{"compound": "Ta2N", "space_group": "P-31m", "system": "interstitial C, another low site, C takes a site of N and pushes that atom out, C next to 6 Ta, host N displaced off the lattice sites, 0.04 Å from the nearest ideal N site", "method": "r2SCAN", "d_min(C-Ta) [Å]": 2.15}